First-principles data

With r²SCAN, we obtain for Sr2Pd4P3 (I-4m2) an average QTAIM atomic volume of Sr of 17.1 Å3, an average QTAIM atomic volume of Pd of 20.4 Å3 and an average QTAIM atomic volume of P of 18.4 Å3. Calculations on Sr4InGe3 (#25) with r²SCAN yield an average QTAIM atomic volume of Sr of 22.1 Å3, an average QTAIM atomic volume of In of 41.5 Å3 and an average QTAIM atomic volume of Ge of 38.5 Å3. Calculations on Rb4Mn3Cl10 (I4/mmm) with r²SCAN+U+rVV10 yield an average QTAIM atomic volume of Rb of 27.8 Å3, an average QTAIM atomic volume of Mn of 11.0 Å3 and an average QTAIM atomic volume of Cl of 30.7 Å3. Calculations on WMo3Cr4 (#47) with r²SCAN yield an average QTAIM atomic volume of W of 17.1 Å3, an average QTAIM atomic volume of Mo of 15.8 Å3 and an average QTAIM atomic volume of Cr of 11.2 Å3. With r²SCAN, we obtain for Ti4In3 (#191) an average QTAIM atomic volume of Ti of 15.7 Å3 and an average QTAIM atomic volume of In of 23.6 Å3. With r²SCAN, we obtain for SrYPd2In4 (#38) an average QTAIM atomic volume of Sr of 18.7 Å3, an average QTAIM atomic volume of Y of 17.9 Å3, an average QTAIM atomic volume of Pd of 24.1 Å3 and an average QTAIM atomic volume of In of 25.2 Å3. Calculations on SrGa2Bi2 (#10) with r²SCAN+rVV10 yield an average QTAIM atomic volume of Sr of 21.8 Å3, an average QTAIM atomic volume of Ga of 22.5 Å3 and an average QTAIM atomic volume of Bi of 44.0 Å3. Calculations on Y6Pd2Zn (Immm) with r²SCAN yield an average QTAIM atomic volume of Y of 22.2 Å3, an average QTAIM atomic volume of Pd of 31.9 Å3 and an average QTAIM atomic volume of Zn of 38.2 Å3. Calculations on CaPdAgSn (#216) with r²SCAN yield an average QTAIM atomic volume of Ca of 12.5 Å3, an average QTAIM atomic volume of Pd of 22.9 Å3, an average QTAIM atomic volume of Ag of 21.4 Å3 and an average QTAIM atomic volume of Sn of 23.9 Å3. Calculations on Tl2AgSn3S8 (R3m) with r²SCAN+rVV10 yield an average QTAIM atomic volume of Tl of 35.8 Å3, an average QTAIM atomic volume of Ag of 16.5 Å3, an average QTAIM atomic volume of Sn of 14.5 Å3 and an average QTAIM atomic volume of S of 28.5 Å3. With r²SCAN+rVV10, we obtain for Ag2Sn3I8 (#12) an average QTAIM atomic volume of Ag of 23.8 Å3, an average QTAIM atomic volume of Sn of 25.2 Å3 and an average QTAIM atomic volume of I of 46.8 Å3. Calculations on YNiGe (#44) with r²SCAN yield an average QTAIM atomic volume of Y of 14.9 Å3, an average QTAIM atomic volume of Ni of 16.9 Å3 and an average QTAIM atomic volume of Ge of 21.3 Å3.